- Zn2Ga3AlO8 (R-3m), +3% biaxial strain in the (0001) plane, other dimensions held: DFT (r2SCAN) mean in-plane stress σ∥ (positive = tensile) 12.82 GPa
- BaCu2GeS3Se (P1), +2% biaxial strain in the (100) plane, other dimensions held: DFT (r2SCAN) mean in-plane stress σ∥ (positive = tensile) 2.038 GPa